Simulation summary

r2SCAN meta-GGA gives the (001) surface of Al3As2CuTe2 (P-4m2) an ionisation energy of 5.6 eV.